Computed values

PBEsol gives PbSiGeC in I212121 a mean distance from C to its 4 nearest neighbours of 2.131 Å.